Calculated properties

Crystal, Space group, Method, RI (long-wavelength limit), ε_inf, Refractive index n (λ = 589 nm), Δn (long-wavelength limit), Birefringence value (Δn) at λ = 589 nm, V-number
C8H5BrO3, No. 14, r²SCAN+rVV10 shifted to the HSE06 gap, 1.90, 3.61, 1.99, 0.256, 0.271, 10